Calculated properties

At the r2SCAN meta-GGA level, WHoO4Br [P-1] shows a modulus of rigidity of 26 GPa and an E-modulus of 69 GPa.